Calculated properties

crystal & case & method & remark & s-orbital spin population in the atom's PAW sphere [electrons] \\
\hline
low-density a-InGaZnO$_4$ model with ρ = 4.75 g·cm⁻³ & H atom (neighbours Zn at 1.80 Å (which has 3 O), In at 1.95 Å (5 O), Zn at 2.07 Å (3 O); nearest O at 2.66 and 2.77 Å; H at 2.17 Å) at an O vacancy holding two H (charge +1; as two H on metals; the missing O was bonded to 1 In and 3 Zn; nearest metals Zn at 1.8 Å, In at 2.0 Å, Zn at 2.1 Å, Zn at 3.0 Å and Zn at 3.1 Å) & DFT-r2SCAN & a learned potential made the glass; the structure isn't a minimum in HSE06; this form is never the stable one in HSE06 & 0.043 \\